| crystal | symmetry | case | functional | result |
|---|---|---|---|---|
| triclinic C14H10Br4FeS9 | P-1 | P = 4 GPa | rVV10 | largest spin moment on one atom 3.588 μB |
| orthorhombic Br3ClCs2Ge | Immm | (001) in-plane biaxial strain of -3%, no out-of-plane cell relaxation | SCAN | calculated band gap 1.26 eV |